Computed values

TiTaNbC3 (P3m1), neutral Nb-on-Ti antisite, 24-atom cell, from the pure elements by optB86b-vdW (remark: doubtful: it includes the strain energy of another functional's geometry) -> energy of formation 0.67 eV